Calculations on substitutional gallium on the indium site in HgInPSe (#160) (25% Ga) with HSE yield a calculated widest gap near the Fermi level of 0.618 eV and a calculated gap between filled and empty levels of 0.618 eV.